Simulation summary

## PdPt12Zn3 intermetallic in P4/mmm
r2SCAN results
total DOS at the Fermi energy calculated with SOC: 0.84 per eV per atom

## lithium palladium tin oxide (Li4PdSnO6) in C2
r2SCAN results
density of states effective mass for electrons: 3.1 m_e
effective density of states for electrons at room temperature: 1.4e+20 cm⁻³
energy difference between the first and second conduction bands: 0.24 eV
effective mass of holes: 3.2 m_e
m*_DOS,h: 6.8 m_e
valence band effective density of states N_v at room temperature: 4.5e+20 cm⁻³

## barium gold arsenide (Ba2Au7As) in P-4m2
r2SCAN results
nearest-neighbour Au–As distance: 2.67 Å
minimum Au–Au interatomic distance: 2.67 Å
nearest-neighbour Ba–Au distance: 3.53 Å

## Co2Sn5 intermetallic in C2/c
r2SCAN results
absorption cross section per unit volume of a small sphere in water from 400 to 700 nm: 8.1 μm²/μm³
absorption cross section per unit volume of a small sphere in water from 700 to 1350 nm: 3.9 μm²/μm³

## Ba2Zn2Si in C2/m
r2SCAN results
remark: metallic, and in good metals electrons carry most of the heat
ratio of bulk to shear moduli (K/G): 1.67
speed of longitudinal sound waves: 3.45 km s⁻¹
shear wave velocity: 1.99 km s⁻¹
average speed of sound: 2.21 km s⁻¹
Debye temp.: 211 K
theoretical minimum κ_L: 0.42 W/m-K

## actinium aluminum vanadium oxide (Ac3Al2VO9) in P-3m1
r2SCAN+U results
energy above hull (E_hull): 3 meV/atom
theoretical density: 8.68 g/cm³
formation energy per atom including spin-orbit coupling: -3.536 eV per atom

## Ca2AuIn3 intermetallic in Pmm2
r2SCAN results
L* value: 82
CIE a*: 3
color parameter b*: 12
chroma (C*_ab): 13

## yttrium scandium telluride (Y3ScTe6) in R-3
r2SCAN+rVV10 results
m_e* in the ab plane: 2.7 m_e
electron mass parallel to the c-axis: 1.4 m_e

## BaInSn in Imm2
r2SCAN results
Re(ε) at 633 nm: 5.8
imaginary part of the dielectric constant at a wavelength of 633 nm: 22

## CsYTe3O8 in R-3
r2SCAN results
m_e* in the ab plane: 3.1 m_e
electron mass parallel to the c-axis: 6.2 m_e

## sodium cobalt selenide (Na2CoSe2) in Ibam
HSE06 results
calculated minimum direct band gap: 3.23 eV

## scandium iridium gallium silicide (Sc2Ir4GaSi3) in P-4m2
r2SCAN results
Re(ε) at 633 nm: -0.30
imaginary part of the dielectric constant at a wavelength of 633 nm: 16